Calculated properties

Rh2CdGa3 in Fmmm
functional: r²SCAN
E_form: -0.4 eV per atom

gallium vanadate (GaVO₄) in P2/c, monoclinic
functional: PBEsol+U
calculated energy gap: 1.8 eV

Ag2Ga2SeTe3 in C2
functional: HSE
E_form: -0.4 eV per atom

W2SnS3Se3 in Cm
functional: r2SCAN+D3(BJ)
calculated lowest direct band-gap energy E_dir: 0.601 eV

Mg₂YN in R3̄m, rhombohedral
functional: HSE
remark: without LO-TO splitting
highest optical phonon frequency at Γ: 450 cm⁻¹

Sc₂SbAsO₆ in R3m, rhombohedral, (101̄0) in-plane biaxial strain of -0.8%
functional: GGA-PBEsol
energy difference ΔE with respect to the unstrained lattice: 0.726 meV/atom
direction-averaged in-plane stress σip (positive for tension): -1.009 GPa

Li₂CdSnSe₄ in I4̄2m, tetragonal
functional: AM05
remark: doubtful: it includes the strain energy of another functional's geometry
E_form: -0.8 eV per atom

Cs4PI in R-3m
functional: PET-OMat-S (machine-learned potential)
lowest q = 0 optical phonon frequency ν_opt (minus sign if imaginary): 22.54 cm⁻¹

ordered CdI₁.₅Cl₁.₅ in C2, monoclinic, (001) in-plane biaxial strain of +3%
functional: GGA-PBEsol
remark: without LO-TO splitting
highest optical phonon frequency at Γ: 260 cm⁻¹

Pb₆S₃SeTe₂ in C2/m, monoclinic, shear strain of +5.4% between the [010] and [100] directions
functional: GGA-PBEsol
remark: without LO-TO splitting
highest optical phonon frequency at Γ: 204 cm⁻¹

CdTlF₆ in P1̄, triclinic
functional: LDA
lowest q = 0 optical phonon frequency ν_opt (minus sign if imaginary): 58.66 cm⁻¹

ordered Si₀.₅Ge₀.₅ in Amm2, orthorhombic
functional: LDA
cell volume per atom: 21 Å³/atom